dehydrated amorphous SiO2 with strained, exposed Si sites and 1.4 free OH/nm², P atom (in C4H10O3P; bonded to 3 O and C) of reacted BuPO3H2 (split into C4H10O3P (on Si) and H (on O)), adsorbed at an areal density of 0.69/nm² / HSE06 ΔSCF on r2SCAN+rVV10 geometries (remark: its lab check passed, but had no case like this; one small patch, and a learned potential made the glass; the surface is metastable, as it has a lower form; other products may be lower) / core-level P 2p3/2 binding energy (from the vacuum level of the adsorbate-free surface, calibrated to one measured line) 139.76 eV
clean RuAl(110) slab, P atom (bonded to 2 Ru and 2 Al of the surface) of reacted PCl3 (split into P (on Al and Ru) and 3 × Cl (on Al and Ru)), adsorbed at an areal density of 1.00/nm² / r2SCAN ΔSCF on r2SCAN+rVV10 geometries (remark: its lab check passed, but had no case like this; other products may be lower) / core-level P 2p3/2 binding energy (from the Fermi level, calibrated to one measured line) 128.52 eV